Calculated properties

Compound, Symmetry, Theory, Remark, Result
rhombohedral Sn2GeSe6, "R-3, no. 148", DFT (LDA), doubtful: the gap is so narrow that the bands may be inverted, hole effective mass (harmonic mean over directions) 0.376 mₑ
rhombohedral Na4BaAs2, "R-3m, no. 166", DFT-PBEsol, -, hole effective mass (harmonic mean over directions) 0.612 mₑ; Voigt–Reuss–Hill shear modulus 17.67 GPa; Hill-averaged Young's modulus 43.82 GPa; C11 59.63 GPa; C12 19.64 GPa
orthorhombic Mg3Hf2ZrO9, "Cmmm, no. 65", DFT-PBEsol, doubtful, hole effective mass (harmonic mean over directions) 0.638 mₑ
orthorhombic Li3Nb3FeOs2Sn3, "Imm2, no. 44", DFT-PBEsol, doubtful, hole effective mass (harmonic mean over directions) 0.637 mₑ
tetragonal BeZnTe2, "I-42d, no. 122", DFT (LDA), -, hole effective mass (harmonic mean over directions) 0.253 mₑ
trigonal Si2SeS3, "P-3m1, no. 164", rVV10, -, hole effective mass (harmonic mean over directions) 0.568 mₑ; Voigt–Reuss–Hill shear modulus 27.54 GPa; Hill-averaged Young's modulus 68.26 GPa; C11 171.7 GPa; C12 41.45 GPa; C13 10.50 GPa
trigonal Cd3Mg3S2Se4, "P-3m1, no. 164", DFT (LDA), doubtful: the gap is so narrow that the bands may be inverted, hole effective mass (harmonic mean over directions) 0.536 mₑ
monoclinic AcInS2, "P21/m, no. 11", MN15-L, -, hole effective mass (harmonic mean over directions) 0.873 mₑ